Simulation summary

Al2SiO5 in Pnnm, Ti on Al's site, site 4e at 0 0 0.24, in the growth that favours it most
functional: r²SCAN with HSE06 band edges
formation energy with the Fermi level at midgap: 0.05 eV

NbLi4KO5 in P-1, Ti_Nb defect, in the growth that favours it most
functional: r²SCAN with HSE06 band edges
formation energy with the Fermi level at midgap: 0.00 eV

Ti3PbO7 in P21/m, Al_Ti defect, site 2e at 0.69 0.25 0.57, in the growth that favours it most
functional: r²SCAN with HSE06 band edges
remark: further charges may be stable
formation energy with the Fermi level at midgap: 0.12 eV

wurtzite ZnO in P63mc, C_Zn defect, in the growth that favours it most
functional: r²SCAN with HSE06 band edges
remark: further charges may be stable
formation energy with the Fermi level at midgap: 1.43 eV